{"formula": "non-crystalline InGaZnO4 formed by cooling at 270 kelvin per picosecond", "case": "O atom (of a hydroxyl; neighbours Zn at 2.08 Å (which has 5 O), Zn at 2.11 Å (4 O), In at 2.19 Å (5 O); H at 0.975 Å; 0.98 Å from the defect) at interstitial H (charge +1; as a hydroxyl; nearest metals Zn at 2.5 Å, Zn at 2.5 Å, In at 2.7 Å, Ga at 3.0 Å and Ga at 3.0 Å)", "xc": "HSE06 on r2SCAN geometries", "remark": "such values missed their lab check; a learned potential made the glass", "¹⁷O QCC (C_Q) [MHz]": -5.92, "η (EFG)": 0.52}
{"formula": "hydroxylated α-cristobalite SiO2(101) (single silanols, 4.9 OH/nm²)", "case": "band of the C-C stretch of CH bonded to two C and Ru (the higher in wavenumber of 2 such; 2 modes per cell) at the reacting site after the step O-H* + RuCp2 → O-Ru(C5H5)* + CpH, cell area 1.6 nm²", "xc": "r2SCAN+rVV10", "remark": "not checked against measurements; the product may have lower forms", "IR intensity per cell with the field normal to the surface [km/mol]": 0.6}
{"formula": "gaseous Co(HCOO)Cp", "xc": "ωB97M-V//ωB97X-D3(BJ)", "ground-state multiplicity": 4}
{"formula": "monoclinic HfO2", "case": "substitutional Cu impurity at the Hf site, net spin moment: 1 μB for charge -2, 0 μB for charge -3", "xc": "HSE06", "remark": "such values missed their lab check", "reorganization energy in charge state -2, from the optimized geometry of charge state -3 [eV]": 1.10, "S_HR in charge state -2, from the geometry of charge state -3": 25, "effective phonon energy at charge -2, -2/-3 configuration coordinate [meV]": 38, "reorganization energy in charge state -3, from the optimized geometry of charge state -2 [eV]": 1.11, "S_HR in charge state -3, from the geometry of charge state -2": 28, "effective phonon energy at charge -3, -2/-3 configuration coordinate [meV]": 34}
{"formula": "In-Ta co-doped m-HfO2 (P21/c), 3.12 cat% In and 3.12 cat% Ta", "case": "0 GPa, Hf30InTaO64 quasirandom supercell, single configuration", "xc": "r2SCAN+rVV10", "average Bader charge of In [e]": 2.04, "average Bader charge of Hf [e]": 2.72, "average Bader charge of Ta [e]": 3.04, "average Bader charge of O [e]": -1.36}
{"formula": "diamond cubic Si", "sg": "Fd-3m", "case": "interstitial C next to interstitial N, charge -1, Cs symmetry, local vibrational mode: the 6th highest of 6, mostly of atoms other than the defect's N and C", "xc": "r2SCAN", "harmonic frequency [cm-1]": 537}
{"formula": "clean Mo(110) surface", "case": "Mo atom (in C10H24MoN3; bonded to 3 N, and to 2 Mo of the surface) of reacted Mo(NtBu)2(NMe2)2 (split into C10H24MoN3 (on Mo) and C2H6N (on Mo)), adsorbed at an areal density of 0.65/nm²", "xc": "r2SCAN+rVV10", "remark": "other products may be lower", "smallest bond length d(Mo–N) [Å]": 1.97, "d_max(Mo–N) [Å]": 1.99, "shortest bond length Mo-Mo (to the surface) [Å]": 2.51, "longest bond length Mo-Mo (to the surface) [Å]": 2.70, "Δz above the uppermost heavy atom of the adsorbate-free surface [Å]": 2.1}
{"formula": "bare TiN(100)", "case": "reaction [C5H7O2]* + Ru(C6H6)(chd) → [C5H7O2]Ru(C6H6)* + chd (Ru(C6H6)(chd) = (benzene)(1,3-cyclohexadiene)ruthenium) at a full inhibitor layer of acetylacetone (enol) (bound by Hacac → C5H7O2* + ½ H2; 3.4 per nm²), 1.78 nm² cell", "xc": "r2SCAN+rVV10", "remark": "not checked against measurements; from a constrained structure, not a true saddle; its electronic state is in doubt", "activation barrier from the adsorbed state [eV]": 5.38}